an extra Sn atom in porous organosilicate glass (SiCOH) with two methyl groups to three Si, charge 0, mean over cells' lowest sites | r²SCAN+rVV10 on r²SCAN geometries (remark: not checked against measurements; the glass is a bond-switching model) | dissolution energy relative to bulk Sn 2.15 eV | solution energy referenced to the isolated Sn atom -1.23 eV